## copper manganese oxide Cu$_2$MnO$_4$ (I4$_1$/amd, tetragonal)
r2SCAN+U results
remark: elastically unstable
elastic constant (C11): 239 GPa
elastic constant (C12): 65.8 GPa
elastic constant (C13): 47.9 GPa
elastic constant (C33): 65.2 GPa
elastic constant (C44): 23.8 GPa
elastic constant (C66): -3.9 GPa